First-principles data

single gas-phase pair of neutral B and Tc atoms, lowest state found, φ defined by V(r) = (Z_1Z_2e²/4πε_0r)φ(r) by scalar-relativistic r²SCAN (remark: not checked against measurements) => screening function (0.4 Å apart) 0.112, screening function (0.45 Å apart) 0.0910, screening function (0.5 Å apart) 0.0747, screening function (0.6 Å apart) 0.0516
single gas-phase pair of neutral Os and Pt atoms, lowest state found, φ defined by V(r) = (Z_1Z_2e²/4πε_0r)φ(r) by scalar-relativistic r²SCAN (remark: not checked against measurements) => screening function (0.45 Å apart) 0.0410, screening function (0.5 Å apart) 0.0318, screening function (0.6 Å apart) 0.0195, screening function (0.7 Å apart) 0.0125, screening function (0.8 Å apart) 0.00820, screening function (0.9 Å apart) 0.00544